With r²SCAN+U, we obtain for La4Cu3FeO12 (No. 148) a compression modulus of 174 GPa. With GGA-PBEsol, we obtain for CoAl2Mo8S20 (No. 164) a heat of formation of -0.90 eV atom⁻¹. Calculations on SnTaO4 (No. 5) with r²SCAN+rVV10 yield a calculated smallest direct gap of 0.90 eV. Calculations on ZnMo2O7 (P-1) with r²SCAN yield a modulus of rigidity of 34 GPa and a Young modulus of 84 GPa. Calculations on Co4Ni8Zn3Ga (No. 221) with r²SCAN yield a magnetic moment per atom of 0.65 μ_B/atom. Calculations on TiMo4Ga2 (Pmmm) with r²SCAN yield a cell volume per atom of 15.1 Å³/atom. Calculations on Be4BC2N (R-3m) with HSE yield a calculated band-gap energy of 0.42 eV. Calculations on Al2Te2S (P61) with r²SCAN+rVV10 yield a cell volume per atom of 29.0 Å³/atom. With r²SCAN+U, we obtain for BiFe2SbO6 (R3) a mass density of 6.95 g/cm³ and an energy above the lowest-energy combination of other phases of 65 meV/atom. With r²SCAN, we obtain for Al2MoO5 (No. 14) a heat of formation of -2.81 eV atom⁻¹. With r²SCAN, we obtain for MgRu5 (C2/m) a heat of formation of 0.04 eV atom⁻¹. With r²SCAN0, we obtain for Ca7La2TbYO9 (Cmmm) (remark: 4f levels left out) a calculated band-gap energy of 0.00 eV. Calculations on MgSi2B12 (Cmc21) with r²SCAN yield a mass density of 2.47 g/cm³, an energy above the lowest-energy combination of other phases of 24 meV/atom and a cohesive energy (E_coh) of 5.80 eV atom⁻¹. With r²SCAN, we obtain for Hf2Nb2C3 (C2/m) a magnetic moment per atom of 0.00 μ_B/atom. With r²SCAN, we obtain for mu-Ta6Co7 a heat of formation of -0.14 eV atom⁻¹. Calculations on Mn2GaSi (No. 4) with r²SCAN yield a magnetic moment per atom of 0.00 μ_B/atom. With r²SCAN+rVV10, we obtain for Y2Cu3As4 (P4/nmm) a heat of formation of -0.79 eV atom⁻¹. With G0W0 with the Bethe-Salpeter equation (from r²SCAN), we obtain for ScNbO4 (I41md) an energy of the lowest-lying direct excitonic state at the G₀W₀+BSE level of 3.90 eV and a calculated exciton binding energy included in the optical gap of 0.65 eV. With r²SCAN+rVV10, we obtain for Sr2SnC3 (No. 11) a mass density of 4.02 g/cm³, an energy above the lowest-energy combination of other phases of 39 meV/atom, a cohesive energy (E_coh) of 5.43 eV atom⁻¹ and a DOS at E_F of 0.19 per eV per atom. Calculations on a (100)-oriented LiBe4H4(BH4)5 surface (No. 82) with r²SCAN (remark: perhaps lowered by a distortion) yield a surface energy γ of 0.13 J/m2. Calculations on perovskite neodymium chromite with r²SCAN+U yield a heat of formation of -3.16 eV atom⁻¹. With r²SCAN, we obtain for VWN3 (No. 156) a highest magnetic moment on any atom of 0.25 μ_B, a saturation magnetization of 0.01 T, a Fermi-level spin polarization magnitude of 24 % and an E(lowest non-FM order) − E(FM) of 13 meV per magnetic atom. With r²SCAN+rVV10, we obtain for NbCo2 (No. 139) a highest magnetic moment on any atom of 1.65 μ_B, a saturation magnetization of 0.88 T and a Fermi-level spin polarization magnitude of 22 %. With r²SCAN+U, we obtain for Rb2NaCrF6 (No. 225) (remark: the magnetic order is undecided) a magnetic moment per atom of 0.30 μ_B/atom.